Simulation summary

crystal  symmetry  method  result
Bi₆PbO₁₂  R3̄  HSE  largest magnitude of the magnetisation integrated over one O-centred atomic sphere 0.19 μ_B
NiHg₂K₂Br₈  C2/m  r2SCAN+U+rVV10  number of electrons in occupied 3p states per K atom 6.0; centre of gravity of the occupied K 3p states with respect to the top of the valence band -12.48 eV; number of electrons in occupied 5d states per Hg atom 9.9; centre of gravity of the occupied Hg 5d states with respect to the top of the valence band -6.31 eV; number of electrons in occupied 3d states per Ni atom 8.3; centre of gravity of the occupied Ni 3d states with respect to the top of the valence band -3.77 eV